Calculations on the reaction HI* → H* + I* on Mo(110) precovered with 1.7 C6H6 per nm² (1.75 nm² cell) with rev-vdW-DF2 (remark: this method missed its lab check on clean surfaces' barriers; any barrier to entering the layer is left out) yield an energy of the transition state relative to the gas-phase reactant of -0.89 eV. With rev-vdW-DF2, we obtain for CH3CH2I(ads) → C2H5(ads) + I(ads) on Ru(0001) with a preadsorbed C2H5 density of 4.9 nm⁻² (surface cell area 1.02 nm²) (remark: this method missed its lab check on clean surfaces' barriers; the layer has a lower arrangement that the search missed; the program warned about an electronic state; the search may have missed a lower arrangement of the layer; any barrier to entering the layer is left out) an energy of the transition state relative to the gas-phase reactant of -0.43 eV. With r²SCAN+rVV10//rev-vdW-DF2, we obtain for the reaction Ir(cod)(Cp)* → Ir(cod)* + (Cp)* on Ir(111) precovered with 7.4 O per nm² (1.61 nm² cell, cod: 1,5-cyclooctadiene) (remark: the same calculation in rev-vdW-DF2 missed its lab check on clean surfaces' barriers; any barrier to entering the layer is left out; DFT didn't follow the whole path) an energy of the transition state relative to the gas-phase reactant of 0.04 eV. Calculations on the elementary reaction Si2Cl6* → SiCl2SiCl3* + Cl* on the Si-terminated (111) surface of C54-phase TiSi2 at a preadsorbed I coverage of 5.1 nm⁻² (surface cell area 1.36 nm²) with RPBE//rev-vdW-DF2 (remark: the layer rearranges into a higher form than its reference, and a lower one may exist; only an estimate, as no saddle converged) yield an energy of the transition state relative to the gas-phase reactant of 4.02 eV. Calculations on the reaction Rh(cod)(Cp)* → Rh(cod)* + (Cp)* on Rh(211) precovered with 11.2 H per nm² (1.78 nm² cell, cod: 1,5-cyclooctadiene) with optB88-vdW//rev-vdW-DF2 (remark: the same calculation in rev-vdW-DF2 missed its lab check on clean surfaces' barriers; the barrier may be too high, as the path starts above the reactants' lowest state) yield an energy of the transition state relative to the gas-phase reactant of -1.41 eV and an energy of the transition state less that on the clean surface, both relative to the gas of 1.48 eV. With rev-vdW-DF2, we obtain for the reaction SiH3CH3* → CH3* + SiH3* on Si-terminated TaSi2(10-12) precovered with 7.9 CH3 per nm² (surface cell area 1.53 nm²) (remark: this method missed its lab check on clean surfaces' barriers; the layer has a lower arrangement that the search missed; the barrier may be too high, as the path starts above the reactants' lowest state; the surface itself rearranges; counts from the reactant's rearranged layer; the top may be too high, as its layer is in a higher form than the reactant's; further bonds break past the saddle) an energy of the transition state relative to the gas-phase reactant of 2.05 eV. With RPBE//rev-vdW-DF2, we obtain for the surface reaction SiH3CH3_ad → SiH2CH3_ad + H_ad on Si-terminated MoSi2(112) (tetragonal phase) in the presence of 12.1 coadsorbed O per nm² (surface cell area 1.24 nm²) (remark: the layer has a lower arrangement that the search missed; the surface itself rearranges; may include a further rebuilding of the surface) an energy of the transition state relative to the gas-phase reactant of 1.44 eV. With optB88-vdW//rev-vdW-DF2, we obtain for the splitting of surface-bound MoF5 into adsorbed MoF4 and one fluorine adatom on the silicon-terminated (110) face of Mo3Si precovered with 17.7 molybdenum atoms per square nanometer (surface cell area 1.35 nm²) (remark: the same calculation in rev-vdW-DF2 missed its lab check on clean surfaces' barriers; further bonds break past the saddle) an energy of the transition state relative to the gas-phase reactant of -5.83 eV.